First-principles data

two-atom system of uncharged Co and Ni in free space, most stable electronic state found by scalar-relativistic r2SCAN → highest occupied molecular orbital energy at a separation of 2 Å -3.43 eV
an isolated pair of neutral Na and Zn atoms, lowest electronic state found by scalar-relativistic r2SCAN → highest occupied molecular orbital energy at a separation of 2.8 Å -3.01 eV
two-atom system of uncharged S and K in free space, most stable electronic state found by scalar-relativistic r2SCAN → highest occupied molecular orbital energy at a separation of 1 Å -2.51 eV, highest occupied molecular orbital energy at a separation of 1.1 Å -2.51 eV, highest occupied molecular orbital energy at a separation of 1.2 Å -2.53 eV, highest occupied molecular orbital energy at a separation of 1.3 Å -2.56 eV, highest occupied molecular orbital energy at a separation of 1.4 Å -2.65 eV, highest occupied molecular orbital energy at a separation of 1.5 Å -2.49 eV
two-atom system of uncharged Ga and Ag in free space, most stable electronic state found by scalar-relativistic r2SCAN → highest occupied molecular orbital energy at a separation of 0.3 Å -2.60 eV, highest occupied molecular orbital energy at a separation of 0.35 Å -6.23 eV, highest occupied molecular orbital energy at a separation of 0.4 Å -6.80 eV, highest occupied molecular orbital energy at a separation of 0.45 Å -6.22 eV, highest occupied molecular orbital energy at a separation of 0.5 Å -5.54 eV, highest occupied molecular orbital energy at a separation of 0.6 Å -4.81 eV